DFT results

a-HfO2 with an OH site density of 6.7 sites/nm², reaction Si3H8 → SiH2(SiH3)* + SiH3*, 1.19 nm² cell, gas at 10 Pa by transition-state theory on ωB97M-V//r2SCAN+rVV10 (remark: r2SCAN+rVV10 missed its lab check on sticking probabilities; a higher saddle may lie on the way; a lower path may exist; one patch of a glass that a learned potential made; other bonds change too; the product can fall back, so it assumes a further step that takes 1 s; with estimated vibrations) → log10 of the net rate per site in s⁻¹ at 150 °C, for this reaction in the absence of competing ones -7.9, log10 of the net rate per site in s⁻¹ at 250 °C, for this reaction in the absence of competing ones -9.3, log10 of the net rate per site in s⁻¹ at 350 °C, for this reaction in the absence of competing ones -10.2, log10 of the net rate per site in s⁻¹ at 450 °C, for this reaction in the absence of competing ones -10.8